{"compound": "Ag2SrGeCl6", "space_group": "R3", "method": "WC", "remark": "doubtful", "hole mass (harmonic mean over directions) [m_e]": 1.488}
{"compound": "RbScO2", "space_group": "P4/nmm", "method": "LAK", "hole mass (harmonic mean over directions) [m_e]": 2.053}
{"compound": "Na2ZnSiTe4", "space_group": "I-4", "method": "DFT-LDA", "hole mass (harmonic mean over directions) [m_e]": 0.367}
{"compound": "AgTlTe", "space_group": "Cmcm", "method": "rMS-RPBEl", "hole mass (harmonic mean over directions) [m_e]": 0.367}
{"compound": "CsRbY2Se4", "space_group": "P-6m2", "method": "GGA-PBEsol", "hole mass (harmonic mean over directions) [m_e]": 0.546, "shear modulus (Hill average) [GPa]": 23.23, "Young's modulus (Hill average) [GPa]": 58.08, "elastic constant C11 [GPa]": 68.32, "elastic constant C12 [GPa]": 24.01}
{"compound": "NbIrPb", "space_group": "F-43m", "method": "mBJ", "remark": "doubtful", "hole mass (harmonic mean over directions) [m_e]": 0.399}
{"compound": "SnGeSeTe", "space_group": "Pmc21", "method": "optB86b-vdW", "hole mass (harmonic mean over directions) [m_e]": 0.284}
{"compound": "Cu2InAlSeS3", "space_group": "P1", "method": "r2SCAN meta-GGA", "hole mass (harmonic mean over directions) [m_e]": 0.552, "highest zone-centre vibration of the computed cell [cm⁻¹]": 421.4, "energy of mixing from Cu2InAlS4 and Cu2InAlSe4 in the I-4 structure [meV/atom]": 3.785}
{"compound": "CsRbK2Au2Bi2", "space_group": "Pm", "method": "r2SCAN+D3(BJ)-ATM", "remark": "doubtful", "hole mass (harmonic mean over directions) [m_e]": 1.649}
{"compound": "SrV2PdSe8", "space_group": "P-3", "method": "r2SCAN+D3(BJ)", "hole mass (harmonic mean over directions) [m_e]": 0.862}
{"compound": "Ba4SeTe3", "space_group": "Cmmm", "method": "GGA-PBEsol", "hole mass (harmonic mean over directions) [m_e]": 0.415, "shear modulus (Hill average) [GPa]": 18.89, "Young's modulus (Hill average) [GPa]": 47.76, "Poisson's ratio (Hill average)": 0.264, "longitudinal speed of sound in a polycrystal [km/s]": 3.357}
{"compound": "ScInAl2N4", "space_group": "P2/m", "method": "MS2", "hole mass (harmonic mean over directions) [m_e]": 0.564}
{"compound": "BePb3S4", "space_group": "C2/m", "method": "r2SCAN meta-GGA", "hole mass (harmonic mean over directions) [m_e]": 0.416, "shear modulus (Hill average) [GPa]": 16.67, "Young's modulus (Hill average) [GPa]": 42.06, "Poisson's ratio (Hill average)": 0.262, "longitudinal speed of sound in a polycrystal [km/s]": 2.934}
{"compound": "Cd2Mg2S3Se", "space_group": "R3m", "method": "r2SCAN meta-GGA", "hole mass (harmonic mean over directions) [m_e]": 0.514}
{"compound": "BaCaPH", "space_group": "P63mc", "method": "mBJ", "hole mass (harmonic mean over directions) [m_e]": 2.215}
{"compound": "ScNaSSe", "space_group": "R3m", "method": "r2SCAN-L", "remark": "doubtful", "hole mass (harmonic mean over directions) [m_e]": 0.507}